Task: estimate the HSE06 on r2SCAN geometries result for bulk InP (F-43m) in which Y substitutes for 6.25% of the In (N_Y = 1.2×10²¹ cm⁻³) (neutral dopants in a periodic supercell, lattice constants fixed at the undoped r2SCAN+rVV10 values, without SOC) (remark: not checked against measurements).
Answer: mean energy of the second-lowest Y d level in the conduction band (above the valence band edge) 4.78 eV, bottom of the second-lowest Y d level in the conduction band (above the valence band edge) 4.70 eV, top of the second-lowest Y d level in the conduction band (above the valence band edge) 4.92 eV, filling of the second-lowest Y d level in the conduction band 0.0 % and share on Y of the second-lowest Y d level in the conduction band 34 %